Simulation summary

At the r2SCAN meta-GGA level, C2 Fe1 Sc1 [P4/nmm, tetragonal] shows a theoretical density of 5.00 g/cc, a formation energy ΔE_cp relative to the most competing phases of 41 meV per atom, a cohesive energy of 6.27 eV/atom and a density of states at the Fermi energy of 0.27 per eV per atom.